Computed values

r²SCAN run on CaCu3Ga2Sb2O12 in Pn-3 finished: magnetisation = 0.17 T
r2SCAN+U run on Rb2U3MoO12 in C2/m finished: magnetisation = 0.071 T
r²SCAN run on VCoPt14 in P4/mmm finished: magnetisation = 0.14 T, spin polarisation at Fermi level = -9 %
r²SCAN run on V2RuB2 in P4/mbm finished: magnetisation = 0.16 T, spin polarisation at Fermi level = 5 %
r²SCAN run on La2Co5Si4 in Fmmm finished: magnetisation = 0.26 T, spin polarisation at Fermi level = 27 %
r2SCAN+rVV10 run on LiNp2I8 in P-1 finished: magnetisation = 0.17 T
r2SCAN+U run on K3NpF6 in P21/c finished: magnetisation = 0.24 T
r²SCAN run on Ti5Fe7 in P-3m1 finished: magnetisation = 0.73 T, spin polarisation at Fermi level = 7 %
r2SCAN+U+rVV10 run on AuCrI4 in C2/c finished: magnetisation = 0.15 T
r²SCAN run on Mo2CrB2 in Immm finished: magnetisation = 0.031 T, spin polarisation at Fermi level = -1 %
r²SCAN run on MnNi2Zn2 in C2/m finished: magnetisation = 0.81 T, spin polarisation at Fermi level = -6 %
r²SCAN run on K3CdPu2O9 in P-3m1 finished: magnetisation = 0.051 T